DFT results

[r2SCAN with HSE06 band edges] HfO2 (Pca21), N on O's site, site 4a at 0.13 0.43 0.36 (remark: further charges may be stable): emission width at 300 K (electron capture at charge 0) = 0.69 eV